We ran PBEsol on a (010) film of CdFHO (film thickness ~11 Å, plane indexed on the ordered lattice, Cl replacing the outermost F atoms) (remark: doubtful) and found that its distance from a replaced site to the nearest atom of the rest of the film is 2.073 Å.
When a (100) film of AgBr<sub>2</sub>Cs (≈10 Å thick, Ag → Au substitution at the outermost Ag sites) is calculated with PBEsol (remark: doubtful), the distance from a replaced site to the nearest atom of the rest of the film is 2.423 Å.
When a (001) film of Au5Cu4 (about 7 Å thick, with Li for the outermost Au) is calculated with PBEsol (remark: doubtful: the result may have an error that comes from the set-up or the analysis), the distance from a replaced site to the nearest atom of the rest of the film is 2.561 Å.
When a (010) film of AgPd<sub>8</sub>Zn<sub>2</sub> (film thickness ~10 Å, plane indexed on the ordered lattice, Ni replacing the outermost Pd atoms) is calculated with PBEsol (remark: doubtful: the cells may differ in a second way, such as a distortion that only some of them made, so their differences needn't come from the stated change), the distance from a replaced site to the nearest atom of the rest of the film is 2.398 Å.